Simulation summary

CdGeAs2 (Aem2) by DFT-LDA (remark: doubtful: it includes the strain energy of another functional's geometry) => energy relative to the I-42d order 32.12 meV/atom